Calculated properties

[r²SCAN] wurtzite Ga0.75Sc0.25N with Y on 8.33% of the cation sites, stress-free, one quasi-random Ga32Sc12Y4N48 cell, lowest unconstrained path found for polarization reversal in 48 formula units (remark: not checked against measurements): switching barrier = 73.8 meV per formula unit
[r2SCAN+rVV10] wurtzite Al0.67Sc0.33N with Ge on 6.25% of the cation sites and compensating vacancies on 2.08% of the cation sites, stress-free, one quasi-random Al28Sc16Ge3N48 cell, uniform polarization reversal through the layered hexagonal structure (remark: not checked against measurements): switching barrier = 102.6 meV per formula unit, energy of the reversed state relative to the start, with the dopants left in place = -1.2 meV per formula unit, spontaneous polarization (half the charge switched along c) = 108.7 μC/cm²
[r2SCAN+rVV10] Gd/Nb co-substituted Pca2₁ HfO2 (Gd on 12.5% of cation sites, Nb on 12.5% of cation sites), unstressed, one Hf24Gd4Nb4O64 SQS, uniform polarization inversion, polar → tetragonal → reversed polar (remark: not checked against measurements): switching barrier = 44.1 meV per formula unit, energy of the reversed state relative to the start, with the dopants left in place = -4.9 meV per formula unit, spontaneous polarization (half the charge switched along c) = 53.4 μC/cm²
[PBEsol] vacancy-compensated Y-doped Pca2₁ Hf0.5Zr0.5O2, Y on 6.25% of cation sites and vacancies on 1.56% of O sites, (111)-oriented film at 0% epitaxial strain, biaxial, one Hf15Zr15Y2O63 special quasirandom structure, uniform switching through the Pbcm phase, oxygen ions passing through the cation planes (remark: not checked against measurements): switching barrier = 150.0 meV per formula unit, energy of the reversed state relative to the start, with the dopants left in place = 3.3 meV per formula unit, spontaneous polarization (half the charge switched along c) = 66.4 μC/cm²
[r2SCAN+rVV10] wurtzite ZnO with Mg on 50% of the cation sites, with the dopants filling whole columns along c, stress-free, Zn24Mg24O48 cell, uniform polarization reversal through the layered hexagonal structure (remark: not checked against measurements): switching barrier = 37.6 meV per formula unit, energy of the reversed state relative to the start, with the dopants left in place = 0.0 meV per formula unit
[PBEsol] wurtzite GaN with Zn on 6.25% of the cation sites and Mo on 2.08% of the cation sites, stress-free, one quasi-random Ga44Zn3MoN48 cell, lowest unconstrained path found for polarization reversal in 48 formula units (remark: not checked against measurements): switching barrier = 103.4 meV per formula unit
[PBEsol] polar orthorhombic (Pca21) ZrO2 with In on 6.25% of the cation sites and Nb on 6.25% of the cation sites, stress-free, one quasi-random Zr28In2Nb2O64 cell, uniform polarization reversal through the tetragonal structure (remark: not checked against measurements): switching barrier = 37.5 meV per formula unit, energy of the reversed state relative to the start, with the dopants left in place = -0.8 meV per formula unit, spontaneous polarization (half the charge switched along c) = 54.2 μC/cm²
[LDA] Pca2_1 Hf0.5Zr0.5O2:(Y,Sc) with 3.12% Y and 3.12% Sc on the cation sublattice and 1.56% charge-compensating V_O on the O sublattice, unstressed, one Hf15Zr15YScO63 SQS, uniform polarization inversion, polar → tetragonal → reversed polar (remark: not checked against measurements): switching barrier = 41.1 meV per formula unit, energy of the reversed state relative to the start, with the dopants left in place = 9.0 meV per formula unit, spontaneous polarization (half the charge switched along c) = 52.2 μC/cm²
[PBEsol] Gd-doped wurtzite AlN with Gd on 8.33% of cation sites, cell relaxed to zero stress, single Al44Gd4N48 SQS, all units switched together via the layered hexagonal phase (remark: not checked against measurements): switching barrier = 193.2 meV per formula unit, energy of the reversed state relative to the start, with the dopants left in place = 0.6 meV per formula unit
[HSE06 on r2SCAN+rVV10 geometries] Be-Si co-doped wurtzite AlN with 12.5% Be and 12.5% Si on the cation sites, stress-free, one Al36Be6Si6N48 SQS, most favourable unconstrained ferroelectric reversal path identified in a cell of 48 f.u. (remark: not checked against measurements): switching barrier = 73.3 meV per formula unit
[HSE06 on r2SCAN+rVV10 geometries] Lu-doped wurtzite AlN with Lu on 16.7% of cation sites, (0001) epitaxial film, -2% biaxial strain, alloy modeled by one Al40Lu8N48 SQS, polarization reversal of 48 formula units along the lowest path found without constraints (remark: not checked against measurements): switching barrier = 67.7 meV per formula unit
[PBEsol] polar orthorhombic (Pca21) ZrO2 with Ca on 3.12% of the cation sites and compensating vacancies on 1.56% of the O sites, (111) film at -1% biaxial strain, one quasi-random Zr31CaO63 cell, uniform polarization reversal through the tetragonal structure (remark: not checked against measurements): switching barrier = 33.5 meV per formula unit, energy of the reversed state relative to the start, with the dopants left in place = 15.7 meV per formula unit, spontaneous polarization (half the charge switched along c) = 51.1 μC/cm²
[r2SCAN+rVV10] polar orthorhombic (Pca21) Hf0.5Zr0.5O2 with La on 6.25% of the cation sites and compensating vacancies on 1.56% of the O sites, (111) film at +1% biaxial strain, one quasi-random Hf15Zr15La2O63 cell, lowest unconstrained path found for polarization reversal in 32 formula units (remark: not checked against measurements; may be too low): switching barrier = 31.8 meV per formula unit
[PBEsol] vacancy-compensated Mg-doped Pca2₁ ZrO2, Mg on 3.12% of cation sites and vacancies on 1.56% of O sites, (111)-oriented film at +2% epitaxial strain, biaxial, one Zr31MgO63 special quasirandom structure, uniform switching through the Pbcm phase, oxygen ions passing through the cation planes (remark: not checked against measurements): switching barrier = 140.6 meV per formula unit, energy of the reversed state relative to the start, with the dopants left in place = -1.6 meV per formula unit, spontaneous polarization (half the charge switched along c) = 69.5 μC/cm²
[PBEsol] polar orthorhombic (Pca21) Hf0.5Zr0.5O2 with Ce on 6.25% of the cation sites, stress-free, one quasi-random Hf15Zr15Ce2O64 cell, uniform polarization reversal with oxygen crossing the cation planes, through Pbcm (remark: not checked against measurements): switching barrier = 149.3 meV per formula unit, energy of the reversed state relative to the start, with the dopants left in place = 0.1 meV per formula unit, spontaneous polarization (half the charge switched along c) = 68.6 μC/cm²
[PBEsol] polar orthorhombic (Pca21) ZrO2 with Ti on 6.25% of the cation sites, (001) film at +2% biaxial strain, one quasi-random Zr30Ti2O64 cell, lowest unconstrained path found for polarization reversal in 32 formula units (remark: not checked against measurements; the path passes a structure below both polar states; its saddle is one of uniform reversal): switching barrier = 3.8 meV per formula unit
[r²SCAN] Ca,O-codoped wurtzite Al0.67Sc0.33N with 8.33% of the cation sites occupied by Ca and 8.33% of the anion sites by O, stress-free, one Al28Sc16Ca4N44O4 SQS, most favourable unconstrained ferroelectric reversal path identified in a cell of 48 f.u. (remark: not checked against measurements): switching barrier = 63.9 meV per formula unit
[HSE06 on r2SCAN+rVV10 geometries] polar orthorhombic (Pca21) HfO2, (001) film at +3% biaxial strain, lowest unconstrained path found for polarization reversal in 32 formula units (remark: not checked against measurements; the path passes a structure below both polar states; its saddle is one of uniform reversal): switching barrier = 0.4 meV per formula unit
[r2SCAN+rVV10] vacancy-compensated Mn-doped Pca2₁ HfO2, Mn on 9.38% of cation sites and vacancies on 4.69% of O sites, stress-free, one Hf29Mn3O61 SQS, most favourable unconstrained ferroelectric reversal path identified in a cell of 32 f.u. (remark: not checked against measurements; the polar phase is strongly distorted): switching barrier = 54.9 meV per formula unit
[PBEsol] polar orthorhombic (Pca21) ZrO2, stress-free, uniform polarization reversal through the tetragonal structure (remark: not checked against measurements): switching barrier = 41.5 meV per formula unit
[PBEsol] Zn-Ti co-doped wurtzite GaN with 4.17% Zn and 4.17% Ti on the cation sites, stress-free, one Ga44Zn2Ti2N48 SQS, most favourable unconstrained ferroelectric reversal path identified in a cell of 48 f.u. (remark: not checked against measurements): switching barrier = 110.7 meV per formula unit
[PBEsol] Zn-Hf co-doped wurtzite GaN with 4.17% Zn and 4.17% Hf on the cation sites, cell relaxed to zero stress, single Ga44Zn2Hf2N48 SQS, all units switched together via the layered hexagonal phase (remark: not checked against measurements): switching barrier = 408.4 meV per formula unit, energy of the reversed state relative to the start, with the dopants left in place = 1.1 meV per formula unit, spontaneous polarization (half the charge switched along c) = 131.5 μC/cm²
[r²SCAN] Pca2_1 HfO2:(La,Sc) with 6.25% La and 6.25% Sc on the cation sublattice and 3.12% charge-compensating V_O on the O sublattice, stress-free, one Hf28La2Sc2O62 SQS, most favourable unconstrained ferroelectric reversal path identified in a cell of 32 f.u. (remark: not checked against measurements): switching barrier = 42.2 meV per formula unit
[r2SCAN+rVV10] polar orthorhombic (Pca21) Hf0.5Zr0.5O2 with Ge on 6.25% of the cation sites, (001) film at -3% biaxial strain, one quasi-random Hf15Zr15Ge2O64 cell, uniform polarization reversal with oxygen crossing the cation planes, through Pbcm (remark: not checked against measurements): switching barrier = 116.0 meV per formula unit, energy of the reversed state relative to the start, with the dopants left in place = 4.5 meV per formula unit, spontaneous polarization (half the charge switched along c) = 72.3 μC/cm²